Simulation summary

At the DFT-r2SCAN level, an In atom (bonded to 5 O; to 6 O without the defect; 2.38 Å from the defect) at an O vacancy (charge 0; the missing O was bonded to 4 In; nearest metals In at 1.9 Å, In at 2.0 Å, In at 2.4 Å, In at 2.5 Å and In at 3.6 Å) in In2O3 in the amorphous state (remark: such values missed their lab check, which had only other elements; a learned potential made the glass; it may ionize in a larger cell) shows a ¹¹⁵In NQCC (C_Q) of 134 MHz and a quadrupolar asymmetry parameter η_Q of 0.81.
At the r2SCAN molecular dynamics level, one impact of a neutral 25 eV N atom on reconstructed β-Si3N4(0001) surface, free of adsorbates (target at 0 K, bombarded at normal incidence, line of incidence 1.78 Å from N (0.8 Å below the surface) and 0.46 Å from Si (1.9 Å below), depth zero at the highest host atom, negative on the vacuum side) (remark: one trajectory, not a mean) shows a projectile depth d(t = 22.6 fs) of 0.83 angstrom, a projectile depth d(t = 29 fs) of 0.69 angstrom, a projectile depth d(t = 42.4 fs) of 0.31 angstrom, a projectile depth d(t = 93.9 fs) of -0.74 angstrom, a projectile depth d(t = 162.5 fs) of -1.28 angstrom and a projectile depth d(t = 219.4 fs) of -0.63 angstrom.